DFT results

Compound; Symmetry; Functional; Remark; Result
LiCuZn6; Pmm2; r²SCAN; -; ρλ along the worst axis 10.7 ×10⁻¹⁶ Ω m²
C18H14N2O3S; P-1; r2SCAN+rVV10 shifted to the HSE06 gap; -; "RI (long-wavelength limit) 1.93; high-frequency dielectric constant ε_∞ 3.72; real part of the complex refractive index at 589 nm 2.05; optical anisotropy Δn in the long-wavelength limit 0.397; birefringence at a wavelength of 589 nm 0.550; Abbe number (ν_d) 7.9"
monoclinic MgTi2S4; C2/m, #12; r²SCAN; -; "ρλ along the worst axis 157 ×10⁻¹⁶ Ω m²; transport spin polarization 93 %"
TbCoGa5; P4/mmm; r²SCAN; -; "shortest Co–Ga bond length 2.45 angstrom; shortest Tb–Ga bond length 2.96 angstrom"
monoclinic Cu2SiSe3; Cc, #9; HSE; -; "calculated minimum direct band gap 1.40 eV; calculated band-gap energy (incl. SOC) 1.38 eV"
CuPuBr5; C2/c; r2SCAN+U+rVV10; -; "mean net atomic charge of Cu from Bader analysis 0.60 e; mean net atomic charge of Pu from Bader analysis 2.04 e; mean net atomic charge of Br from Bader analysis -0.53 e"
MgRh4In3; I4/mmm; r²SCAN; metallic, and in good metals electrons carry most of the heat; "bulk/shear modulus ratio 2.00; speed of longitudinal sound waves 5.17 km s⁻¹; transverse speed of sound 2.83 km s⁻¹; average acoustic velocity 3.16 km s⁻¹; Debye temperature T_D 373 K; amorphous limit of the lattice thermal conductivity 0.95 W/m·K"
CrB; Cmcm; r²SCAN; -; "intraband plasma frequency 3.50 eV; rms band velocity at the Fermi level 2.72 ×10⁵ m/s; λ × ρ_0 12.0 ×10⁻¹⁶ Ω m²; smallest principal plasma frequency 3.42 eV; ħω_p (max) 3.56 eV; ρλ product along the best axis 11.2 ×10⁻¹⁶ Ω m²"